Simulation summary

Formula	Space group	Theory	Result	expt.
NaV2O5	Pmmn	r²SCAN	mass per unit volume 3.51 g/cc; energy relative to the most stable decomposition products -19 meV per atom; cohesive energy E_c 5.65 eV atom⁻¹	NaV2O5 (α', Pmn21): density 3.47 g/cm³ (X-ray density from lattice constants)
orthorhombic LiNi2Si2	No. 57	r²SCAN	mass per unit volume 4.99 g/cc; energy relative to the most stable decomposition products -22 meV per atom; cohesive energy E_c 4.51 eV atom⁻¹; DOS(E_F) 0.30 per eV per atom	-